formula; symmetry; system; method; remark; result
Ga2Y3N5; R3m, No. 160; -; LDA; -; hole effective mass (harmonic mean over directions) 4.187 m0
In3GaSe2S2; R3m; +3% uniaxial strain along [11-20]; optB88-vdW; -; min. optical phonon freq. at Γ (imag. as negative) 18.76 cm-1
Ga2SiSe; I-42d; -; SevenNet-l3i5 (machine-learned potential); without LO-TO splitting; top zone-centre optical mode 367 cm-1
Cd2HgBe2Se5; R3m, No. 160; keeping the Cd2HgBe2S5 lattice; RS-DDH; -; calculated band gap 1.71 eV